Computed values

Compound	Space group	Theory	Remark	Bulk modulus [GPa]
AlTe	Fm-3m	vdW-DF-cx	-	55
Ba₂GaMg₂	#15	PBEsol	-	24
AsAu₂Cs₄P	#38	HSE06	-	17
GeHf₂O₈Si	#119	SevenNet-0 (machine-learned potential)	-	206
In3GaSe4	Pm-3m	PBEsol	-	62
cesium sodium yttrium chloride	#225	r2SCAN	-	22
Cl₆Li₂MnPb	#148	r2SCAN	-	30
MnNi₆Sb	#187	SevenNet-l3i5 (machine-learned potential)	not the ground state	178